When WMoIrNi (Pmmm) is calculated with SevenNet-l3i5 (machine-learned potential) (remark: without LO-TO splitting), the top zone-centre optical mode is 202 1/cm.

We ran LDA on Nb5Mo (Cmmm) and found that its DOS within ~0.2 eV of E_F is 1.205 states/eV per atom.

When PtH2Br2 (Cmmm) is calculated with HSE06+D3(BJ) (remark: doubtful), the calculated bandgap energy is 0.4 eV.

When Cu2CdPbS2Se2 (C2) is calculated with HSE03, the average volume per atom is 24 Å³ per atom.

When SnGe4C (I-4m2) is calculated with r2SCAN (remark: without LO-TO splitting), the top zone-centre optical mode is 494 1/cm.

We ran PBEsol+D3 on ordered Mg0.5Cd0.5S0.5Se0.5 (P3m1) ((0001)-plane biaxial strain: -1.5%, cell clamped out of plane) and found that its calculated lowest direct band-gap energy E_dir is 1.635 eV.

When ordered CaSe0.25Te0.75 (Cmmm) (+3% uniaxial strain parallel to [010]) is calculated with SevenNet-l3i5 (machine-learned potential), the average volume per atom is 32 Å³ per atom.

We ran PBEsol on NbMn4In (F-43m) and found that its bulk modulus K is 220 GPa.